First-principles data

formula & space group & system & theory & cell volume per atom [Å^3/atom] \\
\hline
B2PSb & R3m, #160 & +4.5% biaxial strain in the (11-20) plane & DFT (PBEsol) & 15.8 \\
Ti2MoPd & Fm-3m, #225 & - & BEEF-vdW & 15.7 \\
Rh2GaSi2 & C2/m, #12 & - & HSE06 hybrid DFT & 14.5 \\
Ta2WMoC4 & P3m1, #156 & - & r2SCAN meta-GGA & 11.0 \\
Na2ScCl5 & P4/mmm, #123 & - & DFT (PBEsol) & 28.6 \\
SnGe4C & P3m1 & - & HSE06 hybrid DFT & 21.0 \\
BaY2O4 & Fd-3m & - & SevenNet-l3i5 (machine-learned potential) & 18.2 \\
Y3InO6 & R3, #146 & - & HSE06 hybrid DFT & 14.0 \\